crystal, space group, case, functional, remark, result
Pb₂Sb₂O₇, C2/m, -, GGA-PBEsol, -, "G_VRH 10.26 GPa; modulus of elasticity (Hill average) 29.55 GPa; Hill-averaged Poisson ratio 0.440; vL (polycrystal) 3.875 km s⁻¹; speed of sound (shear waves, polycrystal) 1.272 km s⁻¹"
BAl₃Sb₄, R3m, -, PET-MAD-S 1.6 (machine-learned potential), without LO-TO splitting, highest-frequency Γ mode without LO–TO splitting 530 cm⁻¹
Bi₂O₂Te, I4/mmm, +1% strain applied along the [001] axis, GGA-PBEsol, without LO-TO splitting, highest-frequency Γ mode without LO–TO splitting 395 cm⁻¹
Au₂PdIn, I-4m2, -, WC, -, D(E) averaged from about 0.2 eV below to about 0.2 eV above EF 0.388 states/eV per atom
LaPdTe, P-6m2, -, HSE12, -, K0 84 GPa
SrRhAl₄Si₂, P4/mmm, -, r²SCAN, -, D(E) averaged from about 0.2 eV below to about 0.2 eV above EF 0.210 states/eV per atom; G_VRH 60.30 GPa; modulus of elasticity (Hill average) 149.5 GPa; elastic stiffness constant C11 173.5 GPa; elastic stiffness constant C12 51.38 GPa; elastic stiffness constant C13 61.66 GPa
B19 MoPt, -, "-2.4% (010) biaxial strain, out-of-plane dimension fixed", MEAM (force field), -, strain energy per atom 34.62 meV/atom; half-trace of the in-plane stress tensor (compression negative) -16.70 GPa
Y₂OS₂, Cmc2₁, -, r2SCAN+D3(BJ), -, D_calc 4.435 g cm⁻³; nearest-neighbor distance averaged over all atoms 2.434 angstrom; a 3.788 angstrom; unit cell dimension c 6.993 angstrom; average first-shell bond length around the Y site 2.500 angstrom